Simulation summary

near-interfacial V_O in an amorphous HfO2/SiO2 bilayer, both layers amorphous, 0.6 Å into the amorphous HfO2 from interface 2, total charge 0, reaction: the O vacancy + H2 → 2 H on its cations by r²SCAN (remark: one path at one site in one model; not checked against measurements) → ΔE_IS vs. neutral site + H2(g) 0.91 eV, relative energy of the transition state (zero: separated neutral site and H2 gas molecule) 1.28 eV, energy change from the isolated neutral site and gaseous H2 to the final state -0.80 eV
bare GaAs(110) surface with no adsorbates, band of the Ga-Cl stretch of Cl bonded to Ga (one mode per cell) at the reacting site after the step MoO2Cl2 → MoO2Cl* + Cl*, slab model with a cell area of 1.4 nm² by GGA-PBEsol (remark: not checked against measurements; the product may have lower forms; rough, from few k-points) → in-plane IR intensity per cell (x + y) 49 km/mol
pristine anatase TiO2(101), ordered monolayer of the alcohol C8H18O (R-OH → RO* + H*, R = octyl, H* on a surface anion) by optB88-vdW on rev-vdW-DF2 geometries (remark: not checked against measurements; a small difference, which magnifies errors; at one density or more, protons moved, so the layer isn't quite the equation's product) → ΔE_rxn per additional molecule for a coverage change from 2.58 to 3.45 nm⁻² (exothermic if negative) -1.8 eV
Cl at the Σ13 (510)[001] STGB in bcc Mo, solute concentration at the boundary of 1 atom/0.76 nm² by r²SCAN (remark: only its sign was checked against measurements) → Rice-Wang ΔW_sep per solute, no solute migration to a better surface site after cleavage (< 0 embrittling) -3.85 eV, change in work of separation per area, solute retained at the site exposed by cleavage -0.81 J/m²